Crystal, Space group, Functional, Energy of mixing from GeSiN2O and TiSiN2O in the Cc structure [meV/atom]
TiGeSi2N4O2, "P1, #1", optB86b-vdW, 9.247